Simulation summary

compound, case, functional, remark, onset temperature of the ALD window in a scan from 50 to 400 °C [°C]
thermal ALD Ni from Ni(Me-amd)2 with successive NH₃ and H₂ exposures on Ni(111), "doses: 10 Pa for 2 s then 100 Pa for 10 s then 100 Pa for 10 s, with 5 s purges, Me-amd: N,N'-dimethylacetamidinate", a mean-field microkinetic model on rev-vdW-DF2 (worse than guessing on published processes), "this model missed its lab check; the model has no sink for the precursor's carbon, so any that stays limits growth; the precursor may go on decomposing, so the real window may end far lower; the film may be impure", 275